First-principles data

Formula & System & Method & Remark & Cl–Ir bond length to the surface [Å] & Height above the topmost non-hydrogen atom of the adsorbate-free surface [Å] \\
\hline
(2×2)-O_fcc/Ir(111) at θ_O = 0.25 & Cl atom (bonded to Ir of the surface) of reacted PCl3 (split into Cl2P (on Ir and O) and Cl (on Ir)), surface concentration Γ = 0.98 nm⁻² & r2SCAN+rVV10 & other products may be lower & 2.30 & 1.1 \\